Calculated properties

| Compound | Space group | System | Method | Result |
|---|---|---|---|---|
| monoclinic Pd2Cl5F3 | Cm | -2.4% biaxial strain in the (001) plane | CHGNet 0.3.0 (machine-learned potential) | strain energy Es 1.738 meV atom⁻¹; avg. in-plane stress (+ = tension) -0.301 GPa |
| trigonal GaAlAs2 | P3m1 | +0.5% biaxial strain in the (0001) plane | DFT-LDA | strain energy Es 0.478 meV atom⁻¹; avg. in-plane stress (+ = tension) 0.845 GPa |
| ScGa2AlN4 | Cmmm | +2% biaxial strain in the (010) plane | DFT (PBEsol) | strain energy Es 7.811 meV atom⁻¹; avg. in-plane stress (+ = tension) 6.561 GPa |
| orthorhombic Mg5SSe4 | Immm | +3.6% uniaxial strain along [010], other dimensions held | DFT (PBEsol) | strain energy Es 8.941 meV atom⁻¹; axial stress under uniaxial loading (tensile positive) 3.835 GPa |